optB88-vdW//rev-vdW-DF2 gives the reaction cyclo[CCH(O)CH2CH2CCHCHCH]* → cyclo[C(O)CCHCHCHCCH2CH2]* + H* on Rh(211) (remark: the same calculation in rev-vdW-DF2 missed its lab check) an energy barrier for the surface reaction from the adsorbed initial state of 0.66 eV.

rev-vdW-DF2 gives the dissociation of adsorbed CH3C(O)2CHC(CH3)O into adsorbed acetylacetonate and adsorbed O on Ru(10-15) (acac: acetylacetonate) (remark: this method missed its lab check) an energy barrier for the surface reaction from the adsorbed initial state of 0.55 eV.

rev-vdW-DF2 predicts that the reaction CH3C(CH3)N* → CH3C(CH2)N* + H* on Si-terminated NiSi2(111) (remark: this method missed its lab check) has an energy barrier for the surface reaction from the adsorbed initial state of 1.11 eV.

RPBE//rev-vdW-DF2 gives Si2H6* → SiH3SiH2* + H* on Cu(111) (remark: an adsorbate has partly split; it probably has a faster way to split) an energy barrier for the surface reaction from the adsorbed initial state of 0.16 eV.

RPBE//rev-vdW-DF2 gives scission of surface-bound O2 to 2 surface-bound O atoms on the Al/Sc termination of Al3Sc(111) (remark: it probably has a faster way to split) an energy barrier for the surface reaction from the adsorbed initial state of 0.01 eV and a transition-state energy relative to the gas-phase reactant of -2.85 eV.

optB88-vdW//rev-vdW-DF2 gives the reaction SiH2I* → SiH2* + I* on Si-terminated hexagonal MoSi2(10-11) (remark: the same calculation in rev-vdW-DF2 missed its lab check; the surface itself rearranges) an energy barrier for the surface reaction from the adsorbed initial state of 0.06 eV.

rev-vdW-DF2 gives the CH2NH* → CH2* + NH* step on the Ni/Si-terminated NiSi(010) slab (bulk axes ordered b < a < c) (remark: this method missed its lab check) an energy barrier for the surface reaction from the adsorbed initial state of 1.72 eV and a transition-state energy relative to the gas-phase reactant of -0.76 eV.

RPBE//rev-vdW-DF2 predicts that the surface step Co(CH2CHCH)(ads) → Co(ads) + CH2CHCH(ads) on CoSi2(111) with Si termination (remark: the barrier may be too low, as DFT didn't follow the whole path) has an energy barrier for the surface reaction from the adsorbed initial state of 0.63 eV.

RPBE//rev-vdW-DF2 predicts that the reaction CH3NCH* → CH3N* + CH* on Al-terminated θ-CuAl2(001) has an energy barrier for the surface reaction from the adsorbed initial state of 1.12 eV.

RPBE//rev-vdW-DF2 predicts that CHCHCHCHCHCH* → CHCHCHCH* + C2H2* on Mo(110) has an energy barrier for the surface reaction from the adsorbed initial state of 0.50 eV.

RPBE//rev-vdW-DF2 gives TiBr4(ads) → TiBr3(ads) + Br(ads) on TiSi2(111) (C54 phase, Si termination, Ti precoverage 17.6 nm⁻²) (1.36 nm² surface supercell) (remark: the program warned about an electronic state; it may split as it lands) an energy barrier for the surface reaction from the adsorbed initial state of 0.01 eV.

r2SCAN+rVV10//rev-vdW-DF2 predicts that the reaction SiI2CH3* → SiICH3* + I* on Si-terminated TaSi2(10-12) (remark: the same calculation in rev-vdW-DF2 missed its lab check) has an energy barrier for the surface reaction from the adsorbed initial state of 0.12 eV.

optB88-vdW//rev-vdW-DF2 gives dissociation of adsorbed CH3CH2CH2 into CH3CHCH2* and H* on Si-terminated t-WSi2(112) (tetragonal) (remark: the same calculation in rev-vdW-DF2 missed its lab check; the barrier may be too low, as DFT didn't follow the whole path) an energy barrier for the surface reaction from the adsorbed initial state of 1.78 eV.

r2SCAN+rVV10//rev-vdW-DF2 gives dissociation of adsorbed HCN into adsorbed CN and an adsorbed H atom on Al-terminated γ-TiAl(110) (remark: the same calculation in rev-vdW-DF2 missed its lab check; the slab's lower magnetic state isn't used) an energy barrier for the surface reaction from the adsorbed initial state of 1.05 eV and a transition-state energy relative to the gas-phase reactant of -1.58 eV.

optB88-vdW//rev-vdW-DF2 gives the reaction NiCp(NO)* → Ni(Cp)* + NO* on Ni-terminated δ-Ni2Si(100) (axes b < a < c) (remark: the same calculation in rev-vdW-DF2 missed its lab check) an energy barrier for the surface reaction from the adsorbed initial state of 0.60 eV and a transition-state energy relative to the gas-phase reactant of -2.27 eV.

rev-vdW-DF2 gives the splitting of SiF2CH3* into CH3* and SiF2* on the Mo5Si3(110) surface with silicon as the outermost layer (remark: this method missed its lab check) an energy barrier for the surface reaction from the adsorbed initial state of 1.10 eV.